We ran r2SCAN meta-GGA on Rb2CuF4 (Cmce) and found that its E_form is -2.5 eV atom⁻¹. We ran r2SCAN meta-GGA on LuU2SbO4 (P4/mmm) and found that its E_form is -3.1 eV atom⁻¹. When Sr2CuTiO5 (P4/mmm) is calculated with r2SCAN meta-GGA, the E_form is -2.7 eV atom⁻¹. When U5IrTe3 (P63/mcm) is calculated with GGA-PBE, the E_form is -0.3 eV atom⁻¹. We ran HSE06+D3 on PbHfO4 (I41/a) and found that its E_form is -2.2 eV atom⁻¹. When Li8Ni2Rh5B4 (Amm2) is calculated with r2SCAN meta-GGA, the E_form is -0.3 eV atom⁻¹. When PtTeCl (P21/c) is calculated with r2SCAN+D4, the E_form is -0.5 eV atom⁻¹. We ran r2SCAN+rVV10 on TlAgHgTeSe (Pnma) and found that its E_form is -0.2 eV atom⁻¹.